{"compound": "InSb (F-43m) with Mg on 1.56% of the In sites (2.3×10²⁰ cm⁻³)", "system": "periodic array of neutral dopants, at the undoped r2SCAN+rVV10 lattice, no spin-orbit coupling", "method": "TASK on r²SCAN geometries", "remark": "not checked against measurements", "E_V(doped) − E_V(undoped) with the host cores aligned [eV]": 0.017, "valence-band-edge spectral weight after doping [%]": 99, "VBM weight on Mg [%]": 0.1, "shift of the conduction band minimum on doping, referenced to the host atomic cores [eV]": 0.054, "fraction of spectral weight preserved at the conduction band edge [%]": 97, "Mg contribution to the conduction band minimum [%]": 0.1}